First-principles data

[PBEsol] tetragonal CrNi₃ (I4/mmm), at 6 GPa: total magnetic moment per atom = 0.3 μB/atom
[AM05] monoclinic CrMo₃N₄ (C2/m), +1.5% uniaxial strain along [0001]: total magnetic moment per atom = 0.0 μB/atom